When Ru3AuAlB7 (Pm) is calculated with rSCAN, the computed electronic band gap is 0.00 eV.